We ran DFT (PBEsol) on the (11-20) surface plane of hafnium platinum nickel silicide Hf<sub>2</sub>PtNiSi<sub>2</sub> [R3m, rhombohedral] (t<sub>film</sub> = 6.3 Å) and found that its electron work function is 4.2 eV. When a (110)-oriented slab of MgAuIn intermetallic (thickness ≈ 9 Å, Ag substituted for the outermost Au) is calculated with hybrid DFT (HSE06), the calculated band gap is 0.0 eV. We ran DFT (r2SCAN) on the (100) surface plane of lanthanum platinum germanide LaPtGe<sub>3</sub> [P2/m, monoclinic] (t<sub>film</sub> = 4.2 Å) and found that its electron work function is 3.6 eV. We ran HISS on a (010)-oriented Pb<sub>6</sub>Se<sub>5</sub>Te surface [C2/m, monoclinic] (t<sub>film</sub> = 6.5 Å) (remark: doubtful: it includes the strain energy of another functional's geometry) and found that its γ<sub>surf</sub> is 0.6 J/m². We ran TM on a neutral Sn-site vacancy (V<sub>Sn</sub>) (site 3 of 4) in AuCu<sub>7</sub>Sn<sub>8</sub> intermetallic [P-3m1, trigonal] (48-atom cell, chemical potentials of the pure elements) (remark: doubtful: it includes the strain energy of another functional's geometry) and found that its defect formation enthalpy ΔH<sub>f</sub> is 2.3 eV. We ran DFT (r2SCAN) on the (110) surface plane of AgIn<sub>4</sub> intermetallic [I4/mmm, tetragonal] (t<sub>film</sub> = 7.0 Å) and found that its γ<sub>surf</sub> is 0.4 J/m². When Sc<sub>5</sub>IrNi<sub>4</sub> intermetallic [P4/mmm, tetragonal] is calculated with MACE-MPA-0 (machine-learned potential), the formation enthalpy is -0.6 eV/atom. We ran DFT (PBEsol) on a (100)-oriented Br<sub>2</sub>Cl<sub>4</sub>Cs<sub>2</sub>Ir surface [I4/mmm, tetragonal] (t<sub>film</sub> = 11.1 Å) and found that its electron work function is 6.0 eV. When an Ag dopant on a Pd site (Ag<sub>Pd</sub>) in Hf<sub>4</sub>PdGa intermetallic [P4/mcc, tetragonal] (1-in-4 replacement) is calculated with DFT (PBEsol), the substitutional energy is 1.6 eV. We ran BEEF-vdW on Cd substituting for Ir in L10 VIr [P4/mmm] (1 in 16) (remark: doubtful: it includes the strain energy of another functional's geometry) and found that its substitutional energy is 1.9 eV. When the hafnium zirconium titanium nitride Hf<sub>3</sub>Zr<sub>2</sub>Ti<sub>2</sub>N<sub>7</sub> [C2/m, monoclinic] is calculated with DFT-LDA (remark: doubtful: it includes the strain energy of another functional's geometry), the formation enthalpy is -2.2 eV/atom. When an atomically thin sheet of AuBrGaI<sub>3</sub> [P1, triclinic] (2 layers thick) is calculated with TASK, the calculated minimum vertical band gap is 2.631 eV. When the (100) surface plane of BaMgAg intermetallic [I4/mmm, tetragonal] (t<sub>film</sub> = 7.1 Å) is calculated with N12, the N(E) within ~0.2 eV of E<sub>F</sub> is 0.700 states/eV per atom. When a neutral Li interstitial in TaW2SnS8 [Imm2] (24-atom cell, from the pure elements) is calculated with r2SCAN+rVV10 (remark: doubtful: the cells may differ in a second way, such as a distortion that only some of them made, so their differences needn't come from the stated change), the defect formation enthalpy ΔH<sub>f</sub> is -1.8 eV. We ran r2SCAN+rVV10 on an As dopant on a Se site (As<sub>Se</sub>) (site 5 of 5) in MoS<sub>3</sub>Se<sub>5</sub>W<sub>3</sub> [Pm, monoclinic] (1-in-20 replacement) and found that its cell length a is 5.637 angstrom, its cell length b is 3.259 angstrom, its lattice constant c is 12.85 angstrom, its average distance from the dopant site to its 3 nearest neighbors is 2.537 angstrom and its change in cell volume per atom is -0.659 %. We ran DFT (PBEsol) on the (100) surface plane of BaIrCu intermetallic [C2/m, monoclinic] (t<sub>film</sub> = 15.9 Å) and found that its γ<sub>surf</sub> is 0.6 J/m². We ran HISS on Au<sub>2</sub>SiTe<sub>4</sub> [I-42m, tetragonal] and found that its N(E) within ~0.2 eV of E<sub>F</sub> is 0.547 states/eV per atom. We ran DFT (r2SCAN) on Ca<sub>6</sub>P<sub>5</sub>Sb [P31m, trigonal] and found that its crystal density is 2.790 g cm⁻³, its mean nearest-neighbor separation is 2.672 angstrom, its cell length a is 7.807 angstrom, its lattice constant c is 5.830 angstrom, its average nearest-neighbor distance for phosphorus atoms is 2.363 angstrom and its average nearest-neighbor distance for antimony atoms is 2.556 angstrom. When a neutral Pt vacancy (site 2 of 4) in Zr2Pt9Sn [P4/mmm] (24-atom cell) is calculated with DFT (PBEsol), the N(E) within ~0.4 eV of E<sub>F</sub> is 0.242 states/eV per atom. We ran DFT (PBEsol) on HfZrIrNi intermetallic [F-43m, cubic] and found that its N(E) within ~0.4 eV of E<sub>F</sub> is 0.873 states/eV per atom. When AsIn<sub>5</sub>P<sub>2</sub>Sb<sub>2</sub> [Imm2, orthorhombic] is calculated with DFT (r2SCAN), the cell length a is 4.386 angstrom, the cell length b is 21.98 angstrom, the lattice constant c is 6.182 angstrom, the crystal density is 5.318 g cm⁻³, the mean nearest-neighbor separation is 2.625 angstrom and the shortest interatomic distance is 2.555 angstrom. We ran PET-OMat-S (machine-learned potential) on a neutral Se antisite on the Te site (Se<sub>Te</sub>) (next to 3 Pb and 3 Sn) in Pb<sub>2</sub>SeSnTe<sub>2</sub> [P3m1, trigonal] (24-atom cell, chemical potentials of the pure elements) and found that its defect formation enthalpy ΔH<sub>f</sub> is -0.3 eV. When the barium tantalum niobium oxide BaTa<sub>3</sub>NbO<sub>6</sub> [Pmmm, orthorhombic] is calculated with SevenNet-l3i5 (machine-learned potential), the atomic volume is 13 Å³ per atom. We ran DFT (r2SCAN) on the potassium indium arsenide KInAs [P-1, triclinic] and found that its harmonic average of the effective mass of holes over crystal directions is 0.746 m₀. We ran PET-OMAD-S (machine-learned potential) on Lu<sub>4</sub>Na<sub>4</sub>S<sub>3</sub>Se<sub>5</sub> [Cm, monoclinic] and found that its polycrystalline shear wave velocity is 2.108 km/s and its Θ<sub>D</sub> (elastic) is 244.3 K. We ran AM05 on an atomically thin sheet of zirconium fluoride ZrF<sub>4</sub> [Ccce, orthorhombic] (2 layers thick) and found that its calculated minimum vertical band gap is 5.534 eV. We ran DFT (r2SCAN) on the (11-20) surface plane of indium aluminum arsenide InAlAs<sub>2</sub> [P3m1, trigonal] (t<sub>film</sub> = 4.1 Å) and found that its γ<sub>surf</sub> is 0.5 J/m². When a (010)-oriented BaIS surface [C2/m, monoclinic] (t<sub>film</sub> = 9.5 Å) is calculated with DFT (PBEsol), the E<sub>vac</sub> − E<sub>CBM</sub> is 3.0 eV. When a neutral Te-site vacancy (V<sub>Te</sub>) (next to 3 Bi and 3 Sb) in BiSb<sub>2</sub>Te<sub>3</sub> [P-3m1, trigonal] (48-atom cell, chemical potentials of the pure elements) is calculated with r2SCAN+D4 (remark: doubtful: it includes the strain energy of another functional's geometry), the defect formation enthalpy ΔH<sub>f</sub> is 1.9 eV. We ran hybrid DFT (HSE06) on the barium nickel germanide Ba<sub>2</sub>NiGe [R3m, rhombohedral] and found that its calculated band gap is 0.0 eV. We ran HSE12s on the (11-20) surface plane of Mg<sub>6</sub>Pd<sub>2</sub>Cu intermetallic [P-3m1, trigonal] (t<sub>film</sub> = 4.6 Å) and found that its calculated band gap is 0.0 eV. When MnCu3Fe2Ge6 [C2/m] is calculated with PET-OMat-S (machine-learned potential), the atomic volume is 15 Å³ per atom.